DFT results

Q: What does r2SCAN+U give for Cu$_{2}$NiGeO$_{4}$ in Fmm2, no. 42?
A: The V$_{zz}$ at the Cu nucleus is 3.13 ×10²¹ V/m², the EFG asymmetry parameter η at the Cu site is 0.51, the absolute value of the nuclear quadrupole coupling constant of copper is 16.6 MHz, the highest Cu NQR frequency is 8.68 MHz, the V$_{zz}$ at the Ni nucleus is -8.95 ×10²¹ V/m² and the EFG asymmetry parameter η at the Ni site is 0.28.